BN in F-43m, Pd on B's site by DFT-HSE06 -> shortest Pd–N bond length, q = +2 1.85 Å, Pd dopant offset from the lattice site at q = +2 0.06 Å, shortest Pd–N bond length, q = +1 1.85 Å, Pd dopant offset from the lattice site at q = +1 0.02 Å, shortest Pd–N bond length, q = 0 1.89 Å, Pd dopant offset from the lattice site at q = 0 0.01 Å